Computed values

sodium selenide (space group #194), same cell size and shape as Na2S / GGA-PBE / calculated energy gap: 1.52 eV
corundum-type vanadium sesquioxide (space group #167) / r²SCAN (remark: doubtful) / D(E) averaged from about 0.2 eV below to about 0.2 eV above E_F: 0.576 states/eV per atom / degree of spin polarisation around E_F: 98.91 %